Simulation summary

formula; space group; theory; remark; result
ordered AlP0.25As0.5Sb0.25; R3m, No. 160; DFT-PBEsol; -; "m_h* (harmonic average over directions) 0.264 m₀; VRH shear modulus G 37.28 GPa; Young's modulus (Voigt–Reuss–Hill average) 94.75 GPa; stiffness matrix element C11 125.1 GPa; stiffness matrix element C12 43.25 GPa"
As12 Mg4 P6 S1; I-43m, No. 217; DFT-PBEsol; doubtful: the gap is so narrow that the bands may be inverted; m_h* (harmonic average over directions) 0.610 m₀
Ga1 P1 Se4; P-42c, No. 112; PBEsol+D3(BJ); doubtful: it relaxed to a cell whose proportions differ from the given one's by over 8%; m_h* (harmonic average over directions) 0.584 m₀
Cs1 I6 Sr1 Tl1; P312, No. 149; DFT-PBEsol; doubtful; m_h* (harmonic average over directions) 1.879 m₀